First-principles data

CaPb3 (space group Pm-3m); DFT (PBE); calculated density: 8.99 g/cm³; E_hull (compound itself excluded from the hull): -64 meV per atom; cohesive energy E_c: 3.02 eV per atom; density of states at the Fermi level: 0.30 per eV per atom
Ba2Ni3 (space group P-3m1); DFT (PBE); calculated density: 5.29 g/cm³; E_hull (compound itself excluded from the hull): -73 meV per atom; cohesive energy E_c: 3.68 eV per atom; density of states at the Fermi level: 0.92 per eV per atom
K6LaSb3 (space group C2/m); r2SCAN+rVV10; E_hull (compound itself excluded from the hull): 38 meV per atom
K2Cu2GeS4 (space group I222); DFT (r2SCAN); ε_elec from r2SCAN: 4.91
Sc5Ti3C2 (space group P-3m1); DFT (PBE); mean atomic volume: 18 Å3/atom
KBa3CuO4 (space group I4mm); DFT (PBE); E_form: -2.0 eV per atom
Ti2S3 (space group R-3); DFT (r2SCAN); computed E_gap: 0.0 eV
Ti3VCo2B4 (space group Cmmm); DFT (r2SCAN); magnetic moment per atom: 0.3 Bohr magnetons per atom
RbRuBr6 (space group R-3m); r2SCAN+rVV10; ferromagnetic stabilization energy relative to the lowest competing magnetic order: -24 meV per magnetic atom
ThNiSn (space group Pnma); DFT (r2SCAN); bulk modulus K: 97 GPa
Sc2S3-type Lu2Se3; DFT (PBEsol); mean atomic volume: 26 Å3/atom
Li2(IO3)2(O2) (space group P1); DFT (PBEsol); magnetic moment per atom: 0.0 Bohr magnetons per atom
Tb2Ir2Al (space group Immm); DFT (r2SCAN); E_form: -1.0 eV per atom
Na3NiO3 (space group Pc); DFT (r2SCAN); mean atomic volume: 14 Å3/atom
MnFeSe2 (space group Pna2_1); r2SCAN+rVV10; calculated density: 4.78 g/cm³; E_hull (compound itself excluded from the hull): 84 meV per atom; cohesive energy E_c: 4.02 eV per atom
Ag3MnV2O8 (space group P-1); r2SCAN+U; mean atomic volume: 13 Å3/atom
KCu2VS4 (space group Ama2); r2SCAN+D3; E_form: -0.9 eV per atom
CaGeB2O6 (space group C2/c); DFT (r2SCAN); mean atomic volume: 9 Å3/atom
MnBr2 (space group Pn-3m); r2SCAN+U+rVV10; E_form: -1.0 eV per atom; vs experiment: MnBr2 (hexagonal, P-3m1): formation enthalpy -384.9 kJ/mol (298 K)
Tl2GdInTe4 (space group I-42m); r2SCAN+rVV10 (remark: the magnetic order is undecided); site magnetic moment (max.): 7.05 Bohr magnetons; volume magnetization μ_0M: 0.31 T; ferromagnetic stabilization energy relative to the lowest competing magnetic order: 0.0 meV per magnetic atom
Mn2Co4GaP (space group P4/mmm); DFT (r2SCAN); magnetic moment per atom: 1.3 Bohr magnetons per atom
BaSe2 (space group P6_3/mmc); DD-r2SCANH with spin-orbit coupling; difference between the lowest direct and fundamental band gaps (E_dir − E_g) in DD-r2SCANH: 0.10 eV
FeWO4Cl (space group P4/nmm); r2SCAN+U+rVV10; site magnetic moment (max.): 3.94 Bohr magnetons; volume magnetization μ_0M: 0.00 T; ferromagnetic stabilization energy relative to the lowest competing magnetic order: -32 meV per magnetic atom
ThTe2Se (space group P21/m); HSEsol; magnetic moment per atom: 0.0 Bohr magnetons per atom